At the DFT-LDA level, V3HfN2 (Amm2, orthorhombic) (at the lattice parameters of HfZr3N2) shows a magnetic moment of 0.15 μB/atom.
According to r²SCAN-L, Ag2Cu2MgSr (P-3m1, trigonal) (at the lattice parameters of SrMgCu2Zn2) has a N(E) within ~0.2 eV of E_F of 0.369 states/eV per atom.
According to DFT (PBEsol), Zn2CdSeTe2 (Imm2, orthorhombic) (remark: without LO-TO splitting) has a highest phonon wavenumber at q = 0 (without LO–TO splitting) of 212 cm^-1.
At the HSE06 hybrid DFT level, Be4SeO7 (F-43m, cubic) (at the lattice parameters of Be4TeO7) shows a calculated minimum vertical band gap of 1.506 eV.